Computed values

At the r2SCAN+rVV10//rev-vdW-DF2 level, the surface step CHCHC* → CHC* + CH* on aluminum/copper-terminated θ-CuAl2(101) (remark: not checked against measurements) shows a reaction energy with each species adsorbed separately of 0.88 eV.
According to harmonic transition-state theory on r2SCAN+rVV10//rev-vdW-DF2, the reaction CHCCHCHCHCC* → CCCHCHCHCC* + H* on Rh(100) (remark: the same calculation in rev-vdW-DF2 missed its lab check on barriers) has a log10 of the forward rate coefficient in s⁻¹ at 200 °C of 5.1, a log10 of the forward rate coefficient in s⁻¹ at 300 °C of 6.5, a log10 of the forward rate coefficient in s⁻¹ at 400 °C of 7.6 and a log₁₀(k_−1/s⁻¹), reverse step, per site with θ = 1 for each reacting adsorbate, T = 300 °C of 6.7.